amorphous SiO2 bearing free OH, reconstructed and then loaded with 5.5 HF per square nanometre, recoil ejection of SiF2(OH) from the surface, recoil: 14.24 eV to whole SiF2(OH), direction: outward normal, surface attachment: 1 Si-O bond, depth of group's Si below highest atom: 1.40 Å, cell: 1.45 nm², temperature: 0 K, one trajectory by r2SCAN molecular dynamics (remark: a learned potential made the glass) => increase in potential energy at t = 10.3 fs 1.64 eV, increase in potential energy at t = 19.3 fs 3.28 eV, increase in potential energy at t = 31.3 fs 5.58 eV, increase in potential energy at t = 44.8 fs 7.79 eV, increase in potential energy at t = 62.8 fs 9.33 eV, increase in potential energy at t = 91.3 fs 10.55 eV